Computed values

Mg3CdTe4 (space group P-43m), (110) surface, ending in Mg2Te2 over MgCdTe2, from the bulk band edges; HSE06; electron affinity: 3.43 eV
BaSrTa2O7 (space group Immm), (001) surface, ending in Ba over 2 O, from the bulk band edges; HSE06; electron affinity: 1.44 eV
ordered Hf0.875Zr0.125O2 (001) (space group #2), 2 O termination above 2 Hf, 2 O, 2 O, 2 Hf, 2 O, 2 O and 2 Hf, from the bulk band edges; HSE06; electron affinity: 2.03 eV
strontium tantalum oxide (Sr3Ta2O8) (space group #15), (11-1)-oriented surface, Sr (out of SrO) termination above O (out of SrO) and O, from the bulk band edges; r²SCAN; electron affinity: 0.47 eV
ordered CdTe0.5Se0.5 (10-12) (space group #156), a half-occupied layer of Cd termination above Se, from the bulk band edges; r2SCAN+rVV10; electron affinity: 5.08 eV
tetradymite-type Sb2Te2Se (01-18), Te termination above Sb, from the bulk band edges; r2SCAN+rVV10; electron affinity: 4.40 eV
cesium lithium gallium oxide (Cs2Li3GaO4) (space group #72), (011)-oriented surface, Li termination above O, from the bulk band edges; r²SCAN; electron affinity: -1.10 eV
potassium sodium iridium oxide (K2Na2IrO4) (space group #14), (010)-oriented surface, 2 O termination above 2 Na, from the bulk band edges; HSE06; electron affinity: 2.01 eV